Crystal	Symmetry	Method	Remark	Result
Ba2Te2O5	Pm, monoclinic	r2SCAN meta-GGA	signs depend on the cell's orientation	23 component of the linear electro-optic tensor r -1.04 pm/V; 42 component of the linear electro-optic tensor r 0.91 pm/V; 13 component of the linear electro-optic tensor r 0.82 pm/V; 53 component of the linear electro-optic tensor r -0.79 pm/V; 33 component of the linear electro-optic tensor r 0.64 pm/V; 62 component of the linear electro-optic tensor r -0.42 pm/V
PrP3O9	C2221	r2SCAN meta-GGA	signs depend on the cell's orientation	63 component of the linear electro-optic tensor r -1.04 pm/V; 41 component of the linear electro-optic tensor r -0.49 pm/V; 52 component of the linear electro-optic tensor r -0.31 pm/V
Ag2AlAsS4	P1	r2SCAN meta-GGA	signs depend on the cell's orientation	22 component of the linear electro-optic tensor r 9.21 pm/V; 52 component of the linear electro-optic tensor r -5.63 pm/V; 63 component of the linear electro-optic tensor r -5.61 pm/V; 41 component of the linear electro-optic tensor r -4.42 pm/V; 62 component of the linear electro-optic tensor r 4.39 pm/V; 23 component of the linear electro-optic tensor r -4.16 pm/V
Pr4O8PCl	Pmn2_1, orthorhombic	r2SCAN meta-GGA	signs depend on the cell's orientation	42 component of the linear electro-optic tensor r 1.62 pm/V; 13 component of the linear electro-optic tensor r -1.04 pm/V; 33 component of the linear electro-optic tensor r 0.97 pm/V; 51 component of the linear electro-optic tensor r -0.81 pm/V; 23 component of the linear electro-optic tensor r 0.63 pm/V
KHTeOF4	P2_1, monoclinic	r2SCAN meta-GGA	signs depend on the cell's orientation	32 component of the linear electro-optic tensor r 1.66 pm/V; 12 component of the linear electro-optic tensor r 1.03 pm/V; 43 component of the linear electro-optic tensor r 0.53 pm/V; 61 component of the linear electro-optic tensor r -0.48 pm/V; 22 component of the linear electro-optic tensor r 0.47 pm/V; 41 component of the linear electro-optic tensor r 0.17 pm/V
AlInZn3O6	R3m, rhombohedral	r2SCAN meta-GGA	signs depend on the cell's orientation	33 component of the linear electro-optic tensor r 0.89 pm/V; 22 component of the linear electro-optic tensor r -0.23 pm/V; 13 component of the linear electro-optic tensor r 0.10 pm/V; 51 component of the linear electro-optic tensor r 0.07 pm/V
In2SnSe5	P1	r²SCAN and r²SCAN+rVV10	signs depend on the cell's orientation	63 component of the linear electro-optic tensor r 2.06 pm/V; 42 component of the linear electro-optic tensor r 1.71 pm/V; 62 component of the linear electro-optic tensor r -1.45 pm/V; 33 component of the linear electro-optic tensor r 0.53 pm/V; 21 component of the linear electro-optic tensor r 0.50 pm/V; 12 component of the linear electro-optic tensor r 0.02 pm/V
CuBeGaSe3	Cm	r2SCAN meta-GGA	signs depend on the cell's orientation	33 component of the linear electro-optic tensor r -2.04 pm/V; 11 component of the linear electro-optic tensor r 2.00 pm/V; 31 component of the linear electro-optic tensor r -1.81 pm/V; 53 component of the linear electro-optic tensor r -1.80 pm/V; 21 component of the linear electro-optic tensor r -1.43 pm/V; 62 component of the linear electro-optic tensor r -1.16 pm/V
Ru3Zr2Sb2	R3m, rhombohedral	r2SCAN meta-GGA	signs depend on the cell's orientation	33 component of the linear electro-optic tensor r -1.62 pm/V; 51 component of the linear electro-optic tensor r 0.51 pm/V; 22 component of the linear electro-optic tensor r -0.40 pm/V; 13 component of the linear electro-optic tensor r 0.23 pm/V
WZrMgO6	P4_2nm, tetragonal	r2SCAN meta-GGA	signs depend on the cell's orientation	33 component of the linear electro-optic tensor r -8.56 pm/V; 51 component of the linear electro-optic tensor r 2.28 pm/V; 13 component of the linear electro-optic tensor r 2.10 pm/V
LaP2	Cc, monoclinic	r2SCAN meta-GGA	signs depend on the cell's orientation	11 component of the linear electro-optic tensor r 2.55 pm/V; 33 component of the linear electro-optic tensor r -1.74 pm/V; 42 component of the linear electro-optic tensor r 1.20 pm/V; 62 component of the linear electro-optic tensor r 1.00 pm/V; 23 component of the linear electro-optic tensor r 0.97 pm/V; 21 component of the linear electro-optic tensor r 0.79 pm/V
Li6Rb5B11O22	C2, monoclinic	r2SCAN meta-GGA	signs depend on the cell's orientation	41 component of the linear electro-optic tensor r 0.73 pm/V; 12 component of the linear electro-optic tensor r 0.73 pm/V; 52 component of the linear electro-optic tensor r -0.55 pm/V; 61 component of the linear electro-optic tensor r 0.27 pm/V; 22 component of the linear electro-optic tensor r -0.08 pm/V; 43 component of the linear electro-optic tensor r -0.07 pm/V
melilite-type Be2Y2SiO7	-	r2SCAN meta-GGA	signs depend on the cell's orientation	41 component of the linear electro-optic tensor r -0.42 pm/V; 63 component of the linear electro-optic tensor r -0.23 pm/V
BeCdTe2	Cm, monoclinic	r²SCAN and r²SCAN+rVV10	signs depend on the cell's orientation	51 component of the linear electro-optic tensor r -1.23 pm/V; 62 component of the linear electro-optic tensor r 1.00 pm/V; 21 component of the linear electro-optic tensor r 0.98 pm/V; 13 component of the linear electro-optic tensor r -0.93 pm/V
Sr3La4O9	Cc	r2SCAN meta-GGA	signs depend on the cell's orientation	11 component of the linear electro-optic tensor r 3.39 pm/V; 13 component of the linear electro-optic tensor r -2.05 pm/V; 33 component of the linear electro-optic tensor r 1.53 pm/V; 31 component of the linear electro-optic tensor r -0.72 pm/V; 62 component of the linear electro-optic tensor r -0.53 pm/V; 21 component of the linear electro-optic tensor r -0.51 pm/V
ordered Mg0.25Zn0.75Se	I-42m, tetragonal	r2SCAN meta-GGA	signs depend on the cell's orientation	63 component of the linear electro-optic tensor r 2.02 pm/V; 41 component of the linear electro-optic tensor r 1.97 pm/V
Tm(HCO2)3	R3m, rhombohedral	r2SCAN meta-GGA	signs depend on the cell's orientation	22 component of the linear electro-optic tensor r -2.19 pm/V; 51 component of the linear electro-optic tensor r -1.16 pm/V; 33 component of the linear electro-optic tensor r 1.12 pm/V; 13 component of the linear electro-optic tensor r -0.64 pm/V
Hf2TiPt4Sb4	I-42m	r2SCAN meta-GGA	signs depend on the cell's orientation	41 component of the linear electro-optic tensor r 1.66 pm/V; 63 component of the linear electro-optic tensor r 1.53 pm/V
P2TeS6	R3, rhombohedral	r²SCAN and r²SCAN+rVV10	signs depend on the cell's orientation	33 component of the linear electro-optic tensor r -3.72 pm/V; 22 component of the linear electro-optic tensor r 3.60 pm/V; 41 component of the linear electro-optic tensor r 3.33 pm/V; 51 component of the linear electro-optic tensor r -0.13 pm/V; 11 component of the linear electro-optic tensor r -0.11 pm/V; 13 component of the linear electro-optic tensor r -0.07 pm/V
AlGaS3	Cc, monoclinic	r2SCAN meta-GGA	signs depend on the cell's orientation	33 component of the linear electro-optic tensor r -1.49 pm/V; 13 component of the linear electro-optic tensor r 1.39 pm/V; 42 component of the linear electro-optic tensor r 1.19 pm/V; 23 component of the linear electro-optic tensor r 1.08 pm/V; 51 component of the linear electro-optic tensor r 0.94 pm/V; 11 component of the linear electro-optic tensor r 0.65 pm/V
Cd2MgO3	Cc, monoclinic	r2SCAN meta-GGA	signs depend on the cell's orientation	33 component of the linear electro-optic tensor r 5.23 pm/V; 62 component of the linear electro-optic tensor r 3.22 pm/V; 21 component of the linear electro-optic tensor r 3.13 pm/V; 11 component of the linear electro-optic tensor r -3.11 pm/V; 51 component of the linear electro-optic tensor r -1.99 pm/V; 13 component of the linear electro-optic tensor r -1.94 pm/V
AlCdAgTe3	Cm, monoclinic	r²SCAN and r²SCAN+rVV10	signs depend on the cell's orientation	11 component of the linear electro-optic tensor r -5.96 pm/V; 33 component of the linear electro-optic tensor r 4.36 pm/V; 31 component of the linear electro-optic tensor r 3.61 pm/V; 53 component of the linear electro-optic tensor r 3.48 pm/V; 21 component of the linear electro-optic tensor r 2.06 pm/V; 62 component of the linear electro-optic tensor r 1.79 pm/V
Ge3PO4F3	P1, triclinic	r2SCAN meta-GGA	signs depend on the cell's orientation	61 component of the linear electro-optic tensor r 0.66 pm/V; 41 component of the linear electro-optic tensor r 0.48 pm/V; 22 component of the linear electro-optic tensor r -0.38 pm/V; 32 component of the linear electro-optic tensor r 0.14 pm/V; 52 component of the linear electro-optic tensor r -0.07 pm/V; 53 component of the linear electro-optic tensor r 0.05 pm/V
stannite CdCu2GeS4	-	r2SCAN meta-GGA	signs depend on the cell's orientation	41 component of the linear electro-optic tensor r 4.02 pm/V; 63 component of the linear electro-optic tensor r 3.27 pm/V